Computed values

According to DFT (r2SCAN), Pd₉CoMg₂ (P4/mmm) has a highest spin moment in any atom-centred sphere of 2.38 Bohr magnetons.
According to DFT (r2SCAN), GaZn₆Mn₂ (Fmmm) has a highest spin moment in any atom-centred sphere of 3.57 Bohr magnetons.